Calculated properties

Crystal	Symmetry	System	Method	Result
Ga$_2$GeS	I$\bar{4}$2d	-	the RPA on the rivals' mixture (on r²SCAN's orbitals)	RPA energy with respect to decomposition products 14 meV/atom
Te2SO7	Pmn21	-	r²SCAN+rVV10	formation energy -1.27 eV per atom
Tb7MnI12	R-3	-	r²SCAN with the gap of HSE06, with independent particles	film extinction coefficient at 248 nm 0.87; refractive index n of the film at 248 nm 2.40
SiSe	Cmcm	-	HSE06	theoretical band-gap energy 0.56 eV
Hf$_3$Ru$_2$	P4/mmm	-	r2SCAN	net magnetization 0.00 μB per atom
SrAgGe$_2$	Pnma	-	r2SCAN	formation energy -0.43 eV per atom
Y3VO6	Cmc21	temperature: 300	r2SCAN	relative weight of four-phonon processes in the scattering of heat-conducting phonons at 300 K (r2SCAN Boltzmann transport) 4.7 %; MFP below which phonons contribute 50% of κ$_{lat}$ at 300 K (r²SCAN, BTE) 40.0 nm
Cd$_2$Sn$_2$As$_3$P	C2	-	HSE06	theoretical band-gap energy 0.50 eV